Q: What does r2SCAN on r2SCAN+rVV10 geometries give for an N atom (in C9H24N3Zr; bonded to 2 C and Zr, and to Ti of the surface; one of 2 alike) of the adsorbed product of the step Zr(NEtMe)4 → Zr(NEtMe)3* + NEtMe* on pristine TiN(100) (surface coverage 0.86 nm⁻²) (remark: the product may have lower forms; the hole is probably overscreened in this small cell)?
A: The final-state Bader charge of N, including the core-hole charge is -1.22 e and the increase in the adsorbate's Bader electron population with the core hole (an overestimate of the charge transfer) is 0.67.

Q: What does PBE0-D3(BJ)//ωB97X-D3(BJ) give for the protonolysis reaction Pt(CH₃)I(CO)₂(g) + HI(g) → PtI₂(CO)₂(g) + CH₄(g) (remark: the same calculation in ωB97M-V missed its lab check on transition metals' reaction enthalpies)?
A: The H(products) − H(reactants) at 298 K is -122.1 kJ/mol.

Q: What does r2SCAN+rVV10//rev-vdW-DF2 give for (CH₃)₃CNH₂ adsorbed on the Rh(111) surface precovered with 6.0 × 10^14 Cl atoms/cm² (surface cell area 1.01 nm²) (remark: the same calculation in rev-vdW-DF2 missed its lab check on clean surfaces; the slab's lower magnetic state isn't used)?
A: The adsorption energy ΔE_ads (exothermic negative) is -1.47 eV and the coverage-induced change in adsorption energy from the clean surface (positive if weaker) is 0.20 eV.

Task: estimate the harmonic transition-state theory on r2SCAN+rVV10//rev-vdW-DF2 result for the reaction Cu(cyclo[CCHCHCHCH])* → Cu* + cyclo[CCHCHCHCH]* on Al/Cu-terminated η2-CuAl(001) (axes b < c < a) (remark: the same calculation in rev-vdW-DF2 missed its lab check on barriers).
Answer: base-10 logarithm of the forward reaction rate constant in s⁻¹ at 200 °C 3.7, base-10 logarithm of the forward reaction rate constant in s⁻¹ at 300 °C 5.2, base-10 logarithm of the forward reaction rate constant in s⁻¹ at 400 °C 6.3 and log10 of the reverse rate coefficient in s⁻¹ per surface site at 300 °C, for unit coverages of the reacting species 8.9

Task: estimate the HSE06 ΔSCF on r2SCAN+rVV10 geometries result for a surface Hf atom (bonded to 5 O and N, and to Cl of the adsorbate; 1.2 Å below the adsorbate-free surface's top heavy atom) beside intact adsorbed BCl3 on aminated monoclinic HfO2(001), with 3.8 bridging NH2 and 3.8 bridging OH per nm² (coverage 0.95 per nm²) (remark: its lab check passed, but had no case like this; the surface is metastable, as it has a lower form; its calibration, in a metal, may not carry over; less sure for a transition metal in a compound).
Answer: Hf 4f7/2 core-level binding energy (CLBE, from the surface's pre-adsorption vacuum level, aligned to one measured peak) 21.06 eV

Task: estimate the HSE06-D3(BJ)//r2SCAN+rVV10 result for the etch step *OH + *OH → *O + H2O(g) (H2O forming from OH and a neighbouring OH; once the site has reacted with 2 HCl) on pristine tetragonal SrTiO₃(001) with TiO₂ termination (1.21 nm² surface cell) (remark: not checked against measurements; a better way to the gas may need less).
Answer: desorption energy of the product molecule 1.22 eV

Q: What does PBEsol on HSE06 geometries give for the N-vacancy pair (N_O–V_Mg) in magnesia (charge -1, spin 1, about C2v symmetry, nucleus: O with 6 Mg at 2.08 to 2.14 Å, 2.93 Å from the atom with the most spin, mean of 2 alike)?
A: The isotropic hyperfine interaction with the oxygen-17 nucleus is -2.51 MHz, the ¹⁷O anisotropic HFCC A_aniso (A∥ = A_iso + 2A_aniso) is -4.90 MHz, the ¹⁷O NQCC is -1.02 MHz and the Voronoi spin population of the atom is 0.058 electrons.

Task: estimate the DFT-PBEsol result for GaN:Li,Ti (4.17 and 8.33 cat%, respectively), layered hexagonal structure with the layers fixed flat (stress-free, Ga₄₂Ti₄Li₂N₄₈ SQS supercell, one configuration) (remark: not checked against measurements).
Answer: energy relative to the wurtzite-type (B4) structure 353.1 meV per formula unit